DFT results

## Si–Si bond oxidation in Si(OH)3-SiH3 (Si cluster model) by aqueous HO2⁻, 1 further explicit water, etchant at 1 mol/L, multistep oxidation
LC-ωPBE-D3(BJ)/SMD//B3LYP-D4 results
remark: this method missed its lab check; with so few waters the separated reactants lie too high, so the etchant seems too reactive
Gibbs free energy barrier at 25 °C (largest rise from the reactants or any preceding minimum): 51.2 kJ/mol
log10 of the per-bond transition state theory rate in s⁻¹ at 25 °C in 1 M etchant: 3.8

## Ag_Si defect in the topmost plane of the Si-terminated (111) surface of NiSi2
BEEF-vdW on rescaled rev-vdW-DF2 geometries results
remark: the same calculation in rev-vdW-DF2 missed its lab check on pure metals
E_sub (Ag replacing Si, solid Ag and Si as references): 0.53 eV
solute segregation energy (zero at the corresponding site 4.6 Å deep, negative where this site is more stable): -0.17 eV